Calculated properties

AgCu (P-6m2) by SevenNet-0 (machine-learned potential) → elastic constant C44 23.02 GPa, Poisson's ratio (Hill average) 0.390, longitudinal speed of sound in a polycrystal 3.779 km/s, transverse speed of sound in a polycrystal 1.607 km/s, elastic Debye temperature 218.1 K
TiCuIn (P63/mmc) by MACE-MPA-0 (machine-learned potential) → elastic constant C44 45.29 GPa, Poisson's ratio (Hill average) 0.285, longitudinal speed of sound in a polycrystal 4.680 km/s, transverse speed of sound in a polycrystal 2.568 km/s, elastic Debye temperature 332.9 K
GaPd5Se (P4/mmm) by PET-MAD-S 1.6 (machine-learned potential) → elastic constant C44 53.83 GPa, Poisson's ratio (Hill average) 0.341, longitudinal speed of sound in a polycrystal 4.315 km/s, transverse speed of sound in a polycrystal 2.118 km/s, elastic Debye temperature 281.8 K
GeBi2S2Te2 (R3m) by optB88-vdW → elastic constant C44 23.16 GPa, Poisson's ratio (Hill average) 0.245